First-principles data

Compound, Space group, expt., Functional, Result
cubic Os4Zr11, Fm-3m, -, r2SCAN meta-GGA, dω/dP of the highest-frequency phonon 1.9 cm-1/GPa; Grüneisen parameter of the highest-frequency mode 1.13; bulk modulus (K) 143 GPa
delta-Al3Pd2, P-3m1, -, r2SCAN meta-GGA, dω/dP of the highest-frequency phonon 4.4 cm-1/GPa; Grüneisen parameter of the highest-frequency mode 1.81; lowest Grüneisen parameter among modes from 50 cm-1 upward 1.35; bulk modulus (K) 141 GPa
monoclinic Al2Cu2Te3S, C2, -, r²SCAN+rVV10, dω/dP of the highest-frequency phonon 10.0 cm-1/GPa; Grüneisen parameter of the highest-frequency mode 1.65; lowest Grüneisen parameter among modes from 50 cm-1 upward -1.1; bulk modulus (K) 65 GPa
cubic cadmium oxide (CdO), Fm-3m, "bulk modulus 148 GPa (monteponite, isothermal)", r2SCAN meta-GGA, dω/dP of the highest-frequency phonon 5.6 cm-1/GPa; Grüneisen parameter of the highest-frequency mode 3.17; lowest Grüneisen parameter among modes from 50 cm-1 upward 3.17; bulk modulus (K) 149 GPa
rhombohedral Bi2AlGa, R3m, -, r²SCAN+rVV10, dω/dP of the highest-frequency phonon 7.5 cm-1/GPa; Grüneisen parameter of the highest-frequency mode 1.18; lowest Grüneisen parameter among modes from 50 cm-1 upward 1.0; bulk modulus (K) 46 GPa
tetragonal BeZnGe2N4, I-4, -, r2SCAN meta-GGA, dω/dP of the highest-frequency phonon 4.4 cm-1/GPa; Grüneisen parameter of the highest-frequency mode 1.13; lowest Grüneisen parameter among modes from 50 cm-1 upward 0.45; bulk modulus (K) 197 GPa
tetragonal In2TeS2, I4_1md, -, r²SCAN+rVV10, dω/dP of the highest-frequency phonon 9.3 cm-1/GPa; Grüneisen parameter of the highest-frequency mode 0.53; lowest Grüneisen parameter among modes from 50 cm-1 upward 0.0; bulk modulus (K) 20 GPa
In2TeSe2, I41md, -, r²SCAN+rVV10, dω/dP of the highest-frequency phonon 8.2 cm-1/GPa; Grüneisen parameter of the highest-frequency mode 0.63; lowest Grüneisen parameter among modes from 50 cm-1 upward -0.2; bulk modulus (K) 18 GPa
tetragonal V4MgO9, P4/n, -, r²SCAN+U, dω/dP of the highest-frequency phonon -0.5 cm-1/GPa; Grüneisen parameter of the highest-frequency mode -0.04; lowest Grüneisen parameter among modes from 50 cm-1 upward -0.12; bulk modulus (K) 75 GPa
hexagonal PdLaAs, P6_3/mmc, -, r2SCAN meta-GGA, dω/dP of the highest-frequency phonon 4.3 cm-1/GPa; Grüneisen parameter of the highest-frequency mode 2.04; lowest Grüneisen parameter among modes from 50 cm-1 upward 0.5; bulk modulus (K) 96 GPa
rhombohedral TaCa3O6, R-3, -, r2SCAN meta-GGA, dω/dP of the highest-frequency phonon 5.3 cm-1/GPa; Grüneisen parameter of the highest-frequency mode 0.79; lowest Grüneisen parameter among modes from 50 cm-1 upward 0.2; bulk modulus (K) 110 GPa
hexagonal Ga3Ti5, P6_3/mcm, -, r2SCAN meta-GGA, dω/dP of the highest-frequency phonon 4.2 cm-1/GPa; Grüneisen parameter of the highest-frequency mode 1.63; lowest Grüneisen parameter among modes from 50 cm-1 upward -0.4; bulk modulus (K) 125 GPa
FeTa2O6, P42/mnm, -, r²SCAN+U, dω/dP of the highest-frequency phonon 4.4 cm-1/GPa; Grüneisen parameter of the highest-frequency mode 1.01; lowest Grüneisen parameter among modes from 50 cm-1 upward -6.4; bulk modulus (K) 205 GPa
hexagonal CuSr, P6_3/mmc, -, r²SCAN+rVV10, dω/dP of the highest-frequency phonon 11.3 cm-1/GPa; Grüneisen parameter of the highest-frequency mode 1.58; lowest Grüneisen parameter among modes from 50 cm-1 upward 0.1; bulk modulus (K) 25 GPa
orthorhombic SnK2O2, P2_12_12_1, -, r2SCAN meta-GGA, dω/dP of the highest-frequency phonon 4.8 cm-1/GPa; Grüneisen parameter of the highest-frequency mode 0.19; lowest Grüneisen parameter among modes from 50 cm-1 upward -0.2; bulk modulus (K) 25 GPa
diopside-type MgCaGe2O6, -, -, r2SCAN meta-GGA, dω/dP of the highest-frequency phonon 4.2 cm-1/GPa; Grüneisen parameter of the highest-frequency mode 0.51; lowest Grüneisen parameter among modes from 50 cm-1 upward 0.1; bulk modulus (K) 103 GPa
half-Heusler VCoSn, F-43m, -, r2SCAN meta-GGA, dω/dP of the highest-frequency phonon 2.9 cm-1/GPa; Grüneisen parameter of the highest-frequency mode 1.79; lowest Grüneisen parameter among modes from 50 cm-1 upward 1.79; bulk modulus (K) 163 GPa
hexagonal GaFeNd3S7, P6_3, -, r2SCAN meta-GGA, dω/dP of the highest-frequency phonon 7.1 cm-1/GPa; Grüneisen parameter of the highest-frequency mode 1.16; lowest Grüneisen parameter among modes from 50 cm-1 upward 0.2; bulk modulus (K) 62 GPa
tetragonal TaTiC2, P4/mmm, -, r2SCAN meta-GGA, dω/dP of the highest-frequency phonon 3.2 cm-1/GPa; Grüneisen parameter of the highest-frequency mode 1.56; lowest Grüneisen parameter among modes from 50 cm-1 upward 1.44; bulk modulus (K) 304 GPa
LiCaBi, Pnma, -, r²SCAN+rVV10, dω/dP of the highest-frequency phonon 15.1 cm-1/GPa; Grüneisen parameter of the highest-frequency mode 1.47; lowest Grüneisen parameter among modes from 50 cm-1 upward 0.7; bulk modulus (K) 34 GPa
orthorhombic Rh2Si, Pnma, -, r2SCAN meta-GGA, dω/dP of the highest-frequency phonon 1.7 cm-1/GPa; Grüneisen parameter of the highest-frequency mode 1.08; lowest Grüneisen parameter among modes from 50 cm-1 upward 0.86; bulk modulus (K) 232 GPa
orthorhombic barium metatantalate (BaTa2O6), Pbam, -, r2SCAN meta-GGA, dω/dP of the highest-frequency phonon 2.8 cm-1/GPa; Grüneisen parameter of the highest-frequency mode 0.42; lowest Grüneisen parameter among modes from 50 cm-1 upward -0.81; bulk modulus (K) 125 GPa
β′-RuTa, -, -, r2SCAN meta-GGA, dω/dP of the highest-frequency phonon 1.6 cm-1/GPa; Grüneisen parameter of the highest-frequency mode 2.90; lowest Grüneisen parameter among modes from 50 cm-1 upward 2.9; bulk modulus (K) 270 GPa
orthorhombic RhScSi2, Pnma, -, r2SCAN meta-GGA, dω/dP of the highest-frequency phonon 4.2 cm-1/GPa; Grüneisen parameter of the highest-frequency mode 1.51; lowest Grüneisen parameter among modes from 50 cm-1 upward 1.06; bulk modulus (K) 150 GPa